Simulation summary

Calculations on BiSbTe3 (space group P2/m, No. 10) with LDA (remark: doubtful: the gap is so narrow that the bands may be crossed or inverted) yield a calculated lowest direct band-gap energy E_dir of 0.015 eV.
Calculations on a (010) slab of GeSc2SeTe3 (space group Imm2, No. 44) (14.5 Å thin film) with HSE06 yield an E_vac − E_VBM of 4.82 eV.
Calculations on Te replacing I (site 1 of 3) in Cs2Mg2Br3I3 (space group Pm, No. 6) (11.1% Te substitution) with PBEsol yield a unit-cell parameter a of 7.860 Å, a cell parameter along the b axis of 6.761 Å, a lattice constant c of 7.924 Å, an average distance from the dopant site to its 2 nearest neighbors of 2.853 Å and a relative change in mean atomic volume of -0.549 %.
With r2SCAN, we obtain for Ga replacing Ge (site 1 of 2) in Ti2GeSi3 (space group P2, No. 3) (1 of 6 replaced) a substitution energy of 0.13 eV.
With PBEsol, we obtain for a (100) slab of CoCu4 (space group C2/m, No. 12) (7.3 Å thin film) a DOS within ~0.2 eV of EF of 0.868 states/eV per atom, a spin polarisation near the Fermi level of -56.21 % and a max. atomic spin moment ms of 1.544 Bohr magnetons.
With r2SCAN, we obtain for Cs3P2Br4Cl5 (space group P1) a volume of 32.3 Å³/atom.
Calculations on PbSbAsO6 (space group P312) with GW (G0W0 from PBE) yield a calculated E_gap of 3.63 eV.
With LDA, we obtain for Hf2ZrSe5Te (space group Cm, No. 8) (remark: doubtful) a DOS within ~0.2 eV of EF of 0.118 states/eV per atom.
With LDA, we obtain for a (11-20) slab of Cd2PCl (space group R3m, No. 160) (8.6 Å thin film) an E_vac − E_VBM of 5.59 eV.
Calculations on Y substituting for Zr in HfZrC2 (space group R-3m) (under +1% of biaxial strain in the (0001) plane ({111} on the underlying cubic axes), 1 in 8) with PBE yield a substitution energy of 1.74 eV.
With PBE+D3(BJ), we obtain for a nanosheet of ZrAsBr (space group P3m1, No. 156) (3-layer) (remark: doubtful) an EA of 3.60 eV.
Calculations on a (110) slab of B2 NiAl (space group Pm-3m, No. 221) (4.1 Å thin film) with PBE yield an E_surf of 1.63 J/m^2.
With r2SCAN, we obtain for B replacing N in ZrMoN2 (space group P-6m2, No. 187) (1 of 18 replaced) a unit-cell parameter a of 2.998 Å, a lattice constant c of 5.655 Å, an average distance from the dopant site to its 7 nearest neighbors of 2.292 Å and a relative change in mean atomic volume of 0.507 %.
Calculations on Ge3SSeTe (space group Cm, No. 8) (ε_biaxial = -1.5%, strain plane (11-20)) with LDA yield a calculated widest DOS gap near the Fermi level EF of 0.305 eV and a calculated HOMO-LUMO gap of 0.305 eV.
With PBE, we obtain for YScAlN3 (space group P3m1) a calculated lowest direct band-gap energy E_dir of 1.545 eV.
With PBE, we obtain for a (111) slab of cubic Rb2S (9.0 Å thin film) an E_vac − E_VBM of 2.88 eV.
Calculations on Cu5Au4Zn3 (space group P321, No. 150) with PET-OMAD-S (machine-learned potential) yield a speed of sound (shear waves, polycrystal) of 1.559 km s⁻¹ and an elastic-constant Debye temperature TD of 218.1 K.
Calculations on a (110) slab of CaB6 (space group Pm-3m, No. 221) (5.9 Å thin film) with PBEsol (remark: doubtful) yield a vacuum work function of 5.09 eV. Measurements on CaB6 (Pm-3m) find a work function of 2.9 eV (thermionic).
With SevenNet-l3i5 (machine-learned potential), we obtain for In4Ga2PAs5 (space group Cm, No. 8) a heat of formation of -0.27 eV/atom.
With LDA, we obtain for the (100) surface of orthorhombic ZnGeN2 (space group Pna21) (10.8 Å film) an EA of 4.64 eV.
Calculations on Ni2GeSi (space group P21, No. 4) with MACE-MPA-0 (machine-learned potential) yield a softest optical mode frequency at q = 0 (negative if unstable) of 112.9 cm⁻¹.
Calculations on GeSi13 (space group P1, No. 1) with r2SCAN yield a calculated widest DOS gap near the Fermi level EF of 0.769 eV and a calculated HOMO-LUMO gap of 0.769 eV.
With r2SCAN, we obtain for MgZnGe2O6 (space group R3) a me* of 0.30 mₑ.
Calculations on a (010) slab of MnFeP2 (space group Pmn21, No. 31) (5.2 Å thin film) with PBEsol yield a ⟨dNN⟩ of 2.250 Å, a slab thickness d between the centres of the outermost atoms of 4.428 Å and a closest atom–atom distance of 2.229 Å.